r²SCAN run on Al₂Lu₃O₂Y₃ (Fmmm) (remark: doubtful: the cell and its end members may not have kept one structure) finished: Y₃AlO–Lu₃AlO mixing energy (Pm3̄m endmembers as reference) = 0.398 meV per atom